Calculated properties

Crystal  System  Functional  Remark  Result
pristine Ru(0001)  reaction [C6H5FN]* + Ru(tmm)(CO)3 → [C6H5FN]Ru(tmm)(CO)2* + CO (Ru(tmm)(CO)3 = tricarbonyl(trimethylenemethane)ruthenium) at a full inhibitor layer of FC6H4NH2 (bound by FC6H4NH2 → C6H5NF* + ½ H2; 2.5 per nm²), surface cell area 1.57 nm²  r2SCAN+rVV10  not checked against measurements; an unconfirmed saddle  ΔE‡ relative to the separated reactants 0.89 eV; activation energy E_a referenced to the adsorbed state 1.60 eV
pristine Mo(110)  reaction MoO2Cl2 → MoO2Cl* + Cl* at a full inhibitor layer of CF3C2H4SH (bound by CF3C2H4SH → C3H4SF3* + ½ H2; 5.9 per nm²), surface cell area 1.54 nm²  optB88-vdW//r2SCAN+rVV10  not checked against measurements; from a constrained structure, not a true saddle; the inhibitors move aside, over an unknown barrier; the top may be a constrained point on the way into the layer  ΔE‡ relative to the separated reactants 2.93 eV